Task: estimate the vdW-DF3-opt2 result for ZnAsP (I212121, No. 24).
Answer: orientationally averaged effective hole mass (harmonic average) 0.217 m_e

Task: estimate the DFT (r2SCAN) result for Mg2Au4Se3S5 (P1, No. 1) (remark: doubtful).
Answer: orientationally averaged effective hole mass (harmonic average) 1.253 m_e

Task: estimate the DFT (r2SCAN) result for Al5NP4 (Imm2, No. 44).
Answer: orientationally averaged effective hole mass (harmonic average) 0.438 m_e

Q: What does r2SCAN+D3(BJ) give for Li2TlGaTe4 (I-4)?
A: The orientationally averaged effective hole mass (harmonic average) is 0.414 m_e.

Q: What does revTPSS give for LiAsN2 (I-42d, No. 122) (remark: doubtful)?
A: The orientationally averaged effective hole mass (harmonic average) is 0.638 m_e.

Task: estimate the DFT (r2SCAN) result for RbMg4Bi3 (P4/mmm, No. 123).
Answer: orientationally averaged effective hole mass (harmonic average) 0.467 m_e

Q: What does DFT (LDA) give for YMgNS (R-3m, No. 166)?
A: The orientationally averaged effective hole mass (harmonic average) is 1.092 m_e.

Q: What does vdW-DF3-opt1 give for B3N2P (I-4m2, No. 119) (remark: doubtful)?
A: The orientationally averaged effective hole mass (harmonic average) is 0.291 m_e.

Task: estimate the DFT (PBEsol) result for Y4AlGaN6 (C2/m, No. 12).
Answer: orientationally averaged effective hole mass (harmonic average) 0.478 m_e, polycrystalline shear modulus in the Voigt-Reuss-Hill approximation 67.67 GPa, E_VRH 179.9 GPa, ω_max(Γ) of the simulation cell 603.5 cm-1, Poisson's ratio (Hill) 0.329 and longitudinal wave velocity of the polycrystalline aggregate 6.747 km/s

Q: What does AM05 give for Na2TlNbO4 (I-42m, No. 121)?
A: The orientationally averaged effective hole mass (harmonic average) is 2.780 m_e.

Task: estimate the AM05 result for Rb2ZnCl4 (I4/mmm) (remark: doubtful).
Answer: orientationally averaged effective hole mass (harmonic average) 2.658 m_e

Q: What does DFT (PBEsol) give for Ag2CdZrSe2Te2 (Fmm2)?
A: The orientationally averaged effective hole mass (harmonic average) is 0.571 m_e.

Q: What does DFT (r2SCAN) give for Ba2SrCaO4 (P2/m, No. 10)?
A: The orientationally averaged effective hole mass (harmonic average) is 1.120 m_e.

Q: What does r2SCAN+D3(BJ) give for ZrTeSe2S2 (P-1, No. 2)?
A: The orientationally averaged effective hole mass (harmonic average) is 0.216 m_e.

Q: What does vdW-DF-cx give for strontium yttrium niobate (C2/m, No. 12) (remark: doubtful)?
A: The orientationally averaged effective hole mass (harmonic average) is 2.391 m_e.

Task: estimate the DFT (PBEsol) result for LaHf2NbO8 (I-4, No. 82) (remark: doubtful).
Answer: orientationally averaged effective hole mass (harmonic average) 2.215 m_e

Q: What does AM05 give for RbK3Na4S4 (I4mm, No. 107) (remark: doubtful)?
A: The orientationally averaged effective hole mass (harmonic average) is 1.517 m_e.

Q: What does r2SCAN+D3(BJ) give for Al4PAs3 (Pmm2, No. 25) (remark: doubtful)?
A: The orientationally averaged effective hole mass (harmonic average) is 0.324 m_e.

Task: estimate the DFT (LDA) result for Ra3SrTe4 (Cmmm, No. 65).
Answer: orientationally averaged effective hole mass (harmonic average) 0.341 m_e

Task: estimate the hybrid DFT (HSE06) result for Cd2Sn2PSb3 (C2, No. 5).
Answer: orientationally averaged effective hole mass (harmonic average) 0.056 m_e

Task: estimate the DFT (r2SCAN) result for KBa2PO (P4/mmm).
Answer: orientationally averaged effective hole mass (harmonic average) 0.245 m_e

Task: estimate the DFT (PBEsol) result for PdZnF4 (I-4, No. 82) (remark: doubtful).
Answer: orientationally averaged effective hole mass (harmonic average) 4.466 m_e

Task: estimate the PBEsol+SOC result for FrAgHgS2 (I-4m2) (remark: doubtful: the gap is so narrow that the bands may be inverted).
Answer: orientationally averaged effective hole mass (harmonic average) 0.272 m_e

Task: estimate the DFT (PBEsol) result for CuAgCdSiS2Te2 (C2, No. 5) (remark: doubtful: the gap is so narrow that the bands may be inverted).
Answer: orientationally averaged effective hole mass (harmonic average) 0.478 m_e